Calculated properties

According to DFT-LDA, ZrTe3 (P21/m) has a total magnetic moment per atom of 0.00 μB/atom.